* indium gallium oxide (amorphous, 1 In per 2 Ga), Ga atom (bonded to 4 O; 3.36 Å from the defect) at interstitial H (charge -1; as H on metal; nearest metals Ga at 1.7 Å, In at 1.9 Å, In at 2.4 Å, Ga at 2.9 Å and Ga at 3.4 Å): LAK on r²SCAN geometries (remark: such values missed their lab check; a learned potential made the glass; usually not the lowest form at this charge) C_Q(⁷¹Ga) 22.5 MHz
* indium gallium oxide (amorphous, 1 In per 5 Ga), Ga atom (bonded to 5 O; 3.98 Å from the defect) at an O vacancy (charge +2; the missing O was bonded to 1 In and 2 Ga; nearest metals Ga at 2.2 Å, Ga at 2.4 Å, Ga at 2.8 Å, Ga at 2.8 Å and In at 2.9 Å): r²SCAN (remark: such values missed their lab check; a learned potential made the glass) C_Q(⁷¹Ga) -19.1 MHz, quadrupolar asymmetry 0.47
* amorphous Ga-Zn oxide (Ga:Zn = 2:1), Ga atom (bonded to 4 O; 3.91 Å from the defect) at an O vacancy holding one H (charge +1; as H on metal; the missing O was bonded to 2 Ga and 1 Zn; nearest metals Ga at 1.9 Å, Zn at 2.0 Å, Ga at 2.5 Å, Ga at 2.5 Å and Zn at 3.5 Å): LAK on r²SCAN geometries (remark: such values missed their lab check; a learned potential made the glass; includes a lasting rearrangement of the glass) C_Q(⁷¹Ga) -9.5 MHz
* amorphous Ga-Zn oxide (Ga:Zn = 1:1), Ga atom (bonded to 4 O at 1.81 to 1.93 Å), defect-free, quenched sample 3: LAK on r²SCAN geometries (remark: such values missed their lab check; a learned potential made the glass) C_Q(⁷¹Ga) -13.8 MHz
* amorphous mixed oxide of indium, gallium and zinc in the atomic proportions 1:4:1, Ga atom (bonded to 5 O; 3.71 Å from the defect) at an O vacancy (charge 0; the missing O was bonded to 3 Ga; nearest metals Ga at 1.4 Å, Ga at 1.7 Å, Ga at 2.0 Å, Ga at 3.3 Å and Ga at 3.7 Å): r²SCAN (remark: such values missed their lab check; a learned potential made the glass; includes a lasting rearrangement of the glass) C_Q(⁷¹Ga) -17.8 MHz, quadrupolar asymmetry 0.79
* gallium zinc oxide (amorphous, 5 Ga per 1 Zn), Ga atom (bonded to 5 O at 1.82 to 2.25 Å), defect-free, quenched sample 8: LAK on r²SCAN geometries (remark: such values missed their lab check; a learned potential made the glass) C_Q(⁷¹Ga) -25.2 MHz
* amorphous mixed oxide of indium, gallium and zinc in the atomic proportions 3:2:1, Ga atom (bonded to 4 O at 1.81 to 1.90 Å), defect-free, quenched sample 3: r²SCAN with semicore states (remark: such values missed their lab check; a learned potential made the glass; the sign means little, as η is near 1) C_Q(⁷¹Ga) -14.4 MHz